Within a collision-limit estimate on r²SCAN-D4//PBE0-D3(BJ), the gas-phase reaction RhCp(cod) → Rh(cod) + Cp (cod: 1,5-cyclooctadiene) (remark: not checked against measurements) is found to have a log10 of an upper bound on the high-pressure rate constant in s⁻¹ (200 °C) of -21.6, a log10 of an upper bound on the high-pressure rate constant in s⁻¹ (300 °C) of -14.3 and a log10 of an upper bound on the high-pressure rate constant in s⁻¹ (400 °C) of -9.1.

the gas-phase reaction Si(NHMe)(OMe)3 → Si(OMe)3 + NHMe was studied in a collision-limit estimate on ωB97M-V//PBE0-D3(BJ) (remark: not checked against measurements), where its log10 of an upper bound on the high-pressure rate constant in s⁻¹ (200 °C) equals -31.4, its log10 of an upper bound on the high-pressure rate constant in s⁻¹ (300 °C) equals -22.6 and its log10 of an upper bound on the high-pressure rate constant in s⁻¹ (400 °C) equals -16.4.

Within a collision-limit estimate on r²SCAN-D4//PBE0-D3(BJ), the gas-phase reaction SnMe3(NH2) → SnMe2(NH2) + Me (remark: not checked against measurements) is found to have a log10 of an upper bound on the high-pressure rate constant in s⁻¹ (200 °C) of -9.6, a log10 of an upper bound on the high-pressure rate constant in s⁻¹ (300 °C) of -4.8 and a log10 of an upper bound on the high-pressure rate constant in s⁻¹ (400 °C) of -1.4.

the gas-phase reaction CH3Cl → CH2Cl + H was studied in a collision-limit estimate on PBE0-D3(BJ) (remark: not checked against measurements), where its log10 of an upper bound on the high-pressure rate constant in s⁻¹ (200 °C) equals -26.8, its log10 of an upper bound on the high-pressure rate constant in s⁻¹ (300 °C) equals -19.0 and its log10 of an upper bound on the high-pressure rate constant in s⁻¹ (400 °C) equals -13.6.

the gas-phase reaction Ga(NMe2)3 → Ga(NMe2)2 + NMe2 was studied in a collision-limit estimate on CCSD(T)//PBE0-D3(BJ) (remark: not checked against measurements), where its log10 of an upper bound on the high-pressure rate constant in s⁻¹ (200 °C) equals -14.8, its log10 of an upper bound on the high-pressure rate constant in s⁻¹ (300 °C) equals -8.7 and its log10 of an upper bound on the high-pressure rate constant in s⁻¹ (400 °C) equals -4.4.

Within a collision-limit estimate on r²SCAN-D4//PBE0-D3(BJ), the gas-phase reaction HfF3 → HfF2 + F (remark: not checked against measurements) is found to have a log10 of an upper bound on the high-pressure rate constant in s⁻¹ (200 °C) of -57.6, a log10 of an upper bound on the high-pressure rate constant in s⁻¹ (300 °C) of -44.6 and a log10 of an upper bound on the high-pressure rate constant in s⁻¹ (400 °C) of -35.5.

the gas-phase reaction SiMe3(NCO) → SiMe3 + NCO was studied in a collision-limit estimate on PBE0-D3(BJ) (remark: not checked against measurements), where its log10 of an upper bound on the high-pressure rate constant in s⁻¹ (200 °C) equals -37.7, its log10 of an upper bound on the high-pressure rate constant in s⁻¹ (300 °C) equals -27.9 and its log10 of an upper bound on the high-pressure rate constant in s⁻¹ (400 °C) equals -21.0.

the gas-phase reaction InI2 → InI + I was studied in a collision-limit estimate on ωB97M-V//PBE0-D3(BJ) (remark: not checked against measurements), where its log10 of an upper bound on the high-pressure rate constant in s⁻¹ (200 °C) equals 5.2, its log10 of an upper bound on the high-pressure rate constant in s⁻¹ (300 °C) equals 6.9 and its log10 of an upper bound on the high-pressure rate constant in s⁻¹ (400 °C) equals 8.1.